HSE06@PBE gives the (010) surface of PtPdSe4 (P21/c) (8.9 Å film) a theoretical smallest direct gap of 0.965 eV.
PBE+rVV10L gives the (100) surface of AuCu2Sn (Ama2) (4.3 Å film) (remark: doubtful: it includes the strain energy of another functional's geometry) a surface energy of 0.98 J/m².
DFT (PBE) gives the zirconium aluminum phosphide Zr₂AlP (Pmn2₁) a volume of 18.1 Å³ per atom.
DFT (PBE) gives the (100) surface of SrBiO2Br (Cmcm) (5.9 Å film) a mean distance to the nearest neighbour of 2.419 Å, a distance between the film's outermost nuclei of 9.015 Å and a shortest distance between two atoms of 2.083 Å.
PW91 predicts that Cs3CdPb2F9 (P-3m1) has a hole mass (harmonic mean over directions) of 1.169 m_e and an energy of mixing from CsPbF3 and CsCdF3 in the Pm-3m structure of -1.670 meV/atom.
PET-OMat-S (machine-learned potential) predicts that a neutral indium vacancy in InBPSb (R3m) (28-atom cell, chemical potentials of the pure elements) has a formation energy of 2.19 eV.
r2SCAN+rVV10 gives antimony replacing sulfur (site 1 of 3) in wurtzstannite silver zinc tin sulfide (substituted fraction x = 1/16) a net spin moment of the cell of 1 μB and a largest spin moment on one atom of 0.187 μB.
DFT (PBEsol) gives the (010) surface of PdSe2 (Pa-3) (12.5 Å film) a density of states within about 0.2 eV of the Fermi level of 0.460 states/eV per atom.